Q: What does r²SCAN give for C (space group Fd-3m, #227) (tensile loading in the [221] direction, uniaxial stress state)?
A: The spacing of the C-C neighbours stretched most by the load at 12.5% strain in tension is 1.764 Å, the spacing of the C-C neighbours stretched most by the load at 13.8% strain in tension is 1.803 Å, the spacing of the C-C neighbours stretched most by the load at 14.4% strain in tension is 1.821 Å and the spacing of the C-C neighbours stretched most by the load at 15% strain in tension is 1.850 Å.